According to AM05, Au₅In (P2/m, #10) (remark: doubtful: it includes the strain energy of another functional's geometry) has a ΔE relative to R32 of 4.73 meV per atom.